DFT results

formula & system & theory & remark & domain-wall motion barrier without the defect, for the same wall area [eV] \\
\hline
aluminum replacing hafnium paired with a vacancy of oxygen at the 180-degree domain wall on (010) in polar orthorhombic (Pca21) Hf$_{0.5}$Zr$_{0.5}$O$_{2}$ & tetragonal pattern: kept, polar layers: in register, cation order: alternating planes along c, defect charge: +1, positions in nonpolar parent cell: (0, 0, 0) and (0.25, -0.25, 0.25), O site coordination: 3, wall area per defect: 53 Å², wall motion path: O stays in its cation tetrahedron & PBEsol on r2SCAN+rVV10 geometries & not checked against measurements & 0.127 \\
substitutional Nb on the Li site at the 180° (11-20) domain wall of LiNbO$_{3}$ (R3c) & Y wall, defect charge +4 e, site (0.25, 0.25, 0.25) of the paraelectric rhombohedral parent cell, A$_{wall}$ = 82 Å² per defect & r2SCAN on r2SCAN+rVV10 geometries & not checked against measurements & 0.214 \\
lanthanum replacing zirconium paired with a vacancy of oxygen at the 180-degree domain wall on (100) in polar orthorhombic (Pca21) ZrO$_{2}$ & with the tetragonal pattern reversed and the polar layers in register, charge +1, defect at (0, 0, 0) and (0.25, -0.25, 0.25) of the non-polar parent's cell, 3-fold O site, one defect per 51 Å² of wall, wall moving with oxygen crossing the cation plane & r2SCAN on r2SCAN+rVV10 geometries & not checked against measurements & 0.071 \\
Ba replacing Al at the 180° (10-10) DW in wurtzite-phase AlN & inversion domain boundary of zigzag IDB* type, charge state -1, wall area per defect 93 Å², wall advancing as a flat plane & PBEsol on r2SCAN+rVV10 geometries & not checked against measurements & 2.868 \\
substitutional F_O at the 180° domain boundary on (100) in tetragonal PbTiO$_{3}$ & a, b lattice-matched to SrTiO$_{3}$, defect charge +1 e, position (0, 0.5, 0.5) in fractions of the non-polar parent unit cell, 1 defect/65 Å² of domain wall, wall constrained to stay flat while moving & r2SCAN+rVV10 & not checked against measurements & 0.317 \\
nitrogen substituted on the oxygen site at the 180° domain wall on (100) in ferroelectric Pca2_1 HfO$_{2}$ & no sign change of the tetragonal X$_{2}$⁻ mode, polar layers in register, net charge -1, defect at fractional position (0.25, 0.75, 0.25) of the nonpolar parent, O site with CN = 3, wall area 51 Å² per defect, wall migration by the shift-inside path (O stays in its cation tetrahedron) & LDA on r2SCAN+rVV10 geometries & not checked against measurements; depends on the cell's width & 0.316 \\
fluorine substituted on the oxygen site at the 180° domain wall on (100) in ferroelectric Pca2_1 Hf$_{0.5}$Zr$_{0.5}$O$_{2}$ & with the tetragonal pattern reversed and the polar layers in register, cations ordered in planes that alternate along c, charge +1, defect at (0.25, 0.75, 0.25) of the non-polar parent's cell, 3-fold O site, one defect per 51 Å² of wall, wall moving with oxygen crossing the cation plane & LDA on r2SCAN+rVV10 geometries & not checked against measurements & 0.138 \\
O replacing N at the 180° (10-10) DW in wurtzite-phase AlN & zigzag IDB* held planar during migration, +4% biaxial strain normal to the polar axis, one defect in charge state +1 per 94 Å² of boundary & r2SCAN on r2SCAN+rVV10 geometries & not checked against measurements & 2.039 \\